Computed values

When a Ga atom (neighbours O at 1.88, 1.95, 2.03 and 2.11 Å; H at 1.55 Å; nearest metal Ga at 3.03 Å; 1.55 Å from the defect) at interstitial H (charge -1; as H on metal; nearest metals Ga at 1.6 Å, Ga at 2.7 Å, Ga at 3.2 Å, Ga at 3.2 Å and Zn at 3.4 Å) in Ga-Zn-O in the amorphous phase (Ga:Zn at. ratio 5:1) is calculated with r2SCAN ΔSCF (remark: not checked against measurements; a learned potential made the glass; usually not the lowest form at this charge; includes a lasting rearrangement of the glass; without the cell's charged background, about 0.2 eV higher per unit of positive charge), the ΔBE(Ga 2p) relative to the Ga mean in the defect-free film is -0.61 eV.

We ran PBEsol ΔSCF on r2SCAN geometries on a Te substitutional on P complexed with a Mg substitutional on Ga (TeP–MgGa) in cubic gallium phosphide (charge 0, atom: Ga with 3 P at 2.33 to 2.34 Å and 1 Te at 2.61 Å, 2.6 Å from the defect) (remark: such values missed their lab check, which had only other elements; one k-point can split like atoms by about 0.3 eV) and found that its Ga 2p core-electron binding energy shift (ΔCEBE) relative to the pristine lattice is 0.21 eV.